First-principles data

Formula  Symmetry  Case  Method  Remark  Surface energy per unit area [J/m^2]
(11-20) InKH surface  R-3m, No. 166  7.6-Å-thick slab  hybrid DFT (HSE06)  doubtful: it includes the strain energy of another functional's geometry  0.40
AgBO2  C2/c  (001) surface, 9.5 Å film  hybrid DFT (HSE06)  -  0.55
(1 0 0) Sc4SiPS2 surface  I-4m2, No. 119  10.5-Å-thick slab  DFT (r2SCAN)  -  0.77
(0 0 1) Ga2V2Nb surface  C2/m, No. 12  4.8-Å-thick slab  HSE03  doubtful: it includes the strain energy of another functional's geometry  1.59
(0 0 1) GaZn8Ag2 surface  C2/m, No. 12  19.0-Å-thick slab  optPBE-vdW  doubtful: it includes the strain energy of another functional's geometry  0.91
(0 0 1) La3GeS2 surface  Immm, No. 71  6.3-Å-thick slab  rMS-RPBEl  doubtful: it includes the strain energy of another functional's geometry  0.76
(1 0 1) Rh2BaGe2 surface  I4/mmm, No. 139  3.9-Å-thick slab  PET-OMAD-S (machine-learned potential)  -  1.25
In5Sn6  C2/m  (110) surface, 16.2 Å film  DFT (r2SCAN)  -  0.36
(1 0 0) GaRh2CaGe surface  P4/nmm, No. 129  4.1-Å-thick slab  PET-OMAD-S (machine-learned potential)  -  1.25
(1 1 0) AgFeSc2 surface  P4/mmm, No. 123  8.8-Å-thick slab  DFT-PBEsol  doubtful  1.62
(1 1 0) ZnCaBaAs2 surface  Cmc21, No. 36  12.5-Å-thick slab  HSEsol  doubtful: it includes the strain energy of another functional's geometry  0.94
(1 0 0) Sb4Se3Te3 surface  Immm, No. 71  8.5-Å-thick slab  DFT-PBEsol  -  0.29
(1 1 0) ZnNi2Mo surface  P4/mmm, No. 123  5.6-Å-thick slab  PET-OMat-S (machine-learned potential)  -  2.25
Pt4NiCu4  I4/mmm  (001) surface, 7.3 Å film  hybrid DFT (HSE06)  doubtful: it includes the strain energy of another functional's geometry  1.79
(1 0 0) In3MgBa surface  I-4m2, No. 119  9.5-Å-thick slab  DFT-PBEsol  -  0.74
(0 1 0) GeO2 surface  Cc, No. 9  8.9-Å-thick slab  MACE-MPA-0+D3(BJ) (machine-learned potential)  doubtful: the cells may differ in a second way, such as a distortion that only some of them made, so their differences needn't come from the stated change  0.85
La5In3  I4/mcm  (101) surface, 13.8 Å film  BLYP  doubtful: it includes the strain energy of another functional's geometry  0.63
(0 1 0) Ni2Si surface  Pmmn, No. 59  7.5-Å-thick slab  MACE-MPA-0 (machine-learned potential)  -  2.07
(1 1 1) L12 Al3Ti surface  -  6.8-Å-thick slab  hybrid DFT (HSE06)  doubtful: it includes the strain energy of another functional's geometry  1.14
(1 0 0) W8V surface  I4/mmm, No. 139  18.8-Å-thick slab  HISS  doubtful: it includes the strain energy of another functional's geometry  4.90
Zr3FeCu  C2/m  (100) surface, 7.8 Å film  DFT (LDA)  doubtful: it includes the strain energy of another functional's geometry  1.97
MgTiO3  P-1  (100) surface, 10.0 Å film  rigid-ion Morse (force field)  -  0.78
(0 0 1) LaBrI2 surface  P21/m, No. 11  15.0-Å-thick slab  DFT-PBEsol  -  0.08
(1 1 0) PtCaAs surface  Pmc21, No. 26  7.8-Å-thick slab  DFT-PBEsol  -  1.17
(1 1 0) ZnCoRhTi surface  F-43m, No. 216  10.4-Å-thick slab  DFT-PBEsol  -  2.37
(1 0 0) Sn2In4Au3 surface  I-4m2, No. 119  4.6-Å-thick slab  DFT (r2SCAN)  -  0.61
(10-11) SnKF3 surface  R-3, No. 148  5.3-Å-thick slab  DFT (LDA)  doubtful: it includes the strain energy of another functional's geometry  0.50
(1 0 0) stannite InZn2CuS4 surface  -  13.6-Å-thick slab  r2SCAN+D3(BJ)-ATM+SOC  doubtful: it includes the strain energy of another functional's geometry  1.19
AgCu9  Cmmm  (100) surface, 7.3 Å film  r2SCAN+SOC  doubtful: it includes the strain energy of another functional's geometry  1.60
PtCu6  R-3m  (10-11) surface, 3.5 Å film  DFT (r2SCAN)  -  1.67
(11-20) SnLiCsCl6 surface  P312, No. 149  6.5-Å-thick slab  MACE-MPA-0+D3(BJ) (machine-learned potential)  -  0.16
(11-20) TiSrO3 surface  R-3, No. 148  10.7-Å-thick slab  rigid-ion Morse (force field)  -  0.97